Calculated properties

crystal, symmetry, method, volume [Å³/atom]
ordered In₀.₅Al₀.₅F₃, "Fm3̄m, cubic", DFT-r2SCAN, 14.4
LaAu2Cd8In, I41/amd, DFT-r2SCAN, 21.9
SrPb2Bi2, Cmcm, r2SCAN+rVV10, 32.5
MgB₂C₂, "Cmce, orthorhombic", DFT-PBEsol, 9.5
TiSi15C16, P3m1, DFT-r2SCAN, 10.5
Na₂CdSnSe₄, "I4̄, tetragonal", r2SCAN+rVV10, 29.5
BiAl2Se4, P4/nnc, r2SCAN+rVV10, 27.0
ScHf7TiN11, Cm, DFT-PBEsol, 11.5